| compound | case | functional | remark | result |
|---|---|---|---|---|
| *Al(C₂H₅)₃Cl + *Ti(CH₃)Cl₂ → *Al(C₂H₅)₂Cl + *Ti(C₂H₅)(CH₃)Cl₂ on Al-terminated Al₃Ti(110) | - | harmonic transition-state theory on rev-vdW-DF2 | this method missed its lab check on barriers; the saddle is only one stage's, and another may be higher; the barrier may be too low, as DFT didn't follow the whole path; DFT didn't follow the whole path | log10 of the forward rate constant in site⁻¹ s⁻¹ at 200 °C and unit coverages 6.5; log10 of the forward rate constant in site⁻¹ s⁻¹ at 300 °C and unit coverages 7.4; log10 of the forward rate constant in site⁻¹ s⁻¹ at 400 °C and unit coverages 8.0; base-10 logarithm of the per-site reverse rate constant in s⁻¹ at 300 °C and unit coverages 3.3 |
| reaction Mo((CH3)3CN)(N(CH3)2)2* → Mo(N(CH3)2)2* + (CH3)3CN* on Mo(111) | - | harmonic transition-state theory on r2SCAN+rVV10//rev-vdW-DF2 | the same calculation in rev-vdW-DF2 missed its lab check on barriers | log10 of the rate constant of the forward reaction in s⁻¹ at 200 °C 8.8; log10 of the rate constant of the forward reaction in s⁻¹ at 300 °C 9.6; log10 of the rate constant of the forward reaction in s⁻¹ at 400 °C 10.1 |
| the reaction Ni(CH2CHCH2)(Cp)* → Ni(Cp)* + CH2CHCH2* on Al/Ni-terminated NiAl(110) precovered with 12.8 Al per nm² | 0.94 nm² cell | harmonic transition-state theory on optB88-vdW//rev-vdW-DF2 | the same calculation in rev-vdW-DF2 missed its lab check on clean surfaces' barriers; DFT didn't follow the whole path; may be too fast, as any rise to the separated fragments isn't counted | log10 of the rate constant of the forward reaction in s⁻¹ at 200 °C 8.7; log10 of the rate constant of the forward reaction in s⁻¹ at 300 °C 9.5; log10 of the rate constant of the forward reaction in s⁻¹ at 400 °C 10.1; log10 γ at 300 °C, γ = reaction probability per gas-surface collision -0.7 |
| the reaction cyclo[C(CH2CH3)CH(O)CHCHCHCH]* → cyclo[C(CH2CH2)CH(O)CHCHCHCH]* + H* on Ru(10-11) | - | harmonic transition-state theory on r2SCAN+rVV10//rev-vdW-DF2 | the same calculation in rev-vdW-DF2 missed its lab check on barriers | log10 of the rate constant of the forward reaction in s⁻¹ at 200 °C 7.2; log10 of the rate constant of the forward reaction in s⁻¹ at 300 °C 8.0; log10 of the rate constant of the forward reaction in s⁻¹ at 400 °C 8.6; base-10 logarithm of the per-site reverse rate constant in s⁻¹ at 300 °C and unit coverages 3.5 |